Computed values

formula & space group & case & theory & result \\
\hline
LiCaAgAl & F-43m & at 5 GPa & DFT-PBEsol & density of states N(E) averaged over approximately E_F ± 0.2 eV 0.542 states/eV per atom; mean Fermi speed 4.612 10⁵ m/s \\
Al4PAs2Sb & Pmm2 & +0.8% uniaxial strain along [100] & DFT-PBEsol & cell parameter a 4.097 Å; b-axis lattice constant 8.148 Å; unit-cell parameter c 5.699 Å; ρ_calc 3.583 g/cm³; average nearest-neighbour interatomic distance 2.446 Å; minimum first-shell distance around Sb 2.614 Å \\
orthorhombic Co-Ag compound Co3Ag & Pmmm & (001) biaxial strain, ε = +3% & PET-OMat-S (machine-learned potential) & cell volume per atom 13 Å^3/atom \\
tetragonal Ag-Cu-Zn compound AgCuZn2 & P4/mmm & +1.5% uniaxial strain parallel to [110] & DFT-PBEsol & cell volume per atom 14 Å^3/atom \\